## thermal atomic layer deposition of Ir on Ir(111) using Ir(CH2CHCH2)3, O2 and H2, pulsed in that order, doses: 10 Pa for 2 s then 100 Pa for 10 s then 100 Pa for 10 s, with 5 s purges
a mean-field microkinetic model on rev-vdW-DF2 (worse than guessing on published processes) results
remark: this model missed its lab check; the precursor already loosens a ligand as it lands; the model has no sink for the precursor's carbon, so any that stays limits growth; self-limited growth; not yet steady
net Ir growth per cycle (100 °C): 0.76 atoms/nm²